Computed values

Q: What does DFT (r2SCAN) give for a neutral In vacancy (site 2 of 2) in MnIn2GeO6 [R3] (40-atom cell, from the pure elements)?
A: The E_form is 3.95 eV.

Q: What does PET-OMat-S (machine-learned potential) give for TaAu2Cu [#123]?
A: The volume is 16.3 Å^3/atom.

Q: What does DFT (r2SCAN) give for a Mo_Al center in magnesium aluminum oxide [#63] (on 1 of 12 sublattice sites)?
A: The net spin magnetic moment per cell is 3 μ_B and the largest atomic spin magnetic moment is 1.836 μ_B.

Task: estimate the HSEsol result for a BaAs2Te2Se6(110) slab [#2] (film thickness 4.3 Å).
Answer: computed direct gap E_g,dir 1.809 eV

Task: estimate the DFT-LDA result for a MgZrIrIn(110) slab [#216] (film thickness 4.6 Å).
Answer: WF 3.62 eV

Task: estimate the DFT (PBEsol) result for a Ba4SbBr5(010) slab [#12] (film thickness 9.8 Å).
Answer: electron affinity (EA) 2.88 eV

Q: What does PET-MAD-S 1.6 (machine-learned potential) give for a K_Ba center in BaMg2AuAg [#107] (on 1 of 5 sublattice sites)?
A: The substitutional energy is 1.28 eV.

Task: estimate the DFT (PBEsol) result for the (101) surface of PdNi2Al3 [P4/mmm] (11.1 Å film).
Answer: surface energy 2.19 J m-2

Q: What does hybrid DFT (HSE06) give for A15 Nb3Te?
A: The density of states N(E) averaged over approximately E_F ± 0.4 eV is 0.418 states/eV per atom.

Task: estimate the DFT (r2SCAN) result for a (0001)-oriented slab of CoCu4 (roughly 10 Å in thickness, a {111} face of the cubic parent, outermost copper substituted with silver) (remark: doubtful).
Answer: WF 4.68 eV

Task: estimate the r2SCAN+SOC result for a SrCu2As2(100) slab [#129] (film thickness 8.5 Å).
Answer: density of states N(E) averaged over approximately E_F ± 0.2 eV 0.494 states/eV per atom

Task: estimate the HSE06+D3(BJ) result for Zr3S2Se4 [#12] (remark: doubtful).
Answer: electron band mass 0.52 m0

Task: estimate the DFT (r2SCAN) result for a Pt_Ta center in orthorhombic lanthanum orthotantalate (on 1 of 4 sublattice sites).
Answer: net spin magnetic moment per cell 1 μ_B and largest atomic spin magnetic moment 0.321 μ_B

Task: estimate the hybrid DFT (HSE06) result for a cubic Cs2NaAlF6(110) slab (film thickness 9.1 Å).
Answer: ionization potential 8.51 eV

Task: estimate the DFT (PBEsol) result for the (11-20) surface of Ga5NP3As [R3m] (3.8 Å film).
Answer: electron affinity (EA) 3.64 eV

Task: estimate the hybrid DFT (HSE06) result for a V_Ag⁰ center (12-fold site) in Ag4CuIn [#123] (24-atom host supercell, chemical potentials taken from the elemental phases) (remark: doubtful: it includes the strain energy of another functional's geometry).
Answer: E_form 0.50 eV

Q: What does AM05 give for MnCo2Sn [#225]?
A: The density of states N(E) averaged over approximately E_F ± 0.4 eV is 0.513 states/eV per atom, the spin polarization ratio near the Fermi energy is 33.94 % and the largest atomic spin magnetic moment is 3.152 μ_B.
As measured, it has an ordered moment of 3.6 μB (L2_1, for Mn).

Q: What does DFT (r2SCAN) give for a SnGe2(001) slab [#141] (H-terminated 9.0 Å slab)?
A: The ionization potential is 4.72 eV.

Task: estimate the DFT (r2SCAN) result for Y2Sc3GaN6 [#12].
Answer: a-axis length 14.22 Å, b-axis length 3.267 Å and unit cell dimension c 6.515 Å

Task: estimate the DFT (PBEsol) result for the (110) surface of HgF2 [Fm-3m] (15.7 Å film).
Answer: surface energy 0.43 J m-2

Q: What does HSEsol give for the (111) surface of Sc6Ga2N [Fm-3m] (10.0 Å film)?
A: The computed bandgap energy is 0.00 eV.

Task: estimate the DFT (r2SCAN) result for an Au_Ag center in NbMo5PtAg [#25] (on 1 of 4 sublattice sites).
Answer: density of states N(E) averaged over approximately E_F ± 0.4 eV 0.957 states/eV per atom

Task: estimate the hybrid DFT (HSE06) result for a Hf2NiCu3Ga2(11-20) slab [#156] (film thickness 4.1 Å) (remark: doubtful: it includes the strain energy of another functional's geometry).
Answer: surface energy 1.72 J m-2

Q: What does GW (G₀W₀@r2SCAN) give for a Cl_O center (3-fold site) in Y2ScAlO6 [#12] (on 1 of 36 sublattice sites)?
A: The computed largest E_g near the Fermi energy is 4.137 eV and the computed ε(lowest unoccupied) − ε(highest occupied) is 1.806 eV.